Simulation summary

According to HSE06, Sn-site Ca in rutile SnO<sub>2</sub> [P4<sub>2</sub>/mnm] (charge -1, spin 1/2, about Cs symmetry, nucleus: Sn with 6 O at 2.05 to 2.07 Å, 4.72 Å from the atom with the most spin, mean of 2 alike) (remark: the isotropic part lacks core polarization) has a tin-119 hyperfine tensor eigenvalue with the smallest absolute value of 14.0 MHz, a ¹¹⁹Sn hyperfine A-tensor eigenvalue with the second-largest absolute value of 16.9 MHz and a largest-magnitude ¹¹⁹Sn A-tensor principal component of 17.0 MHz.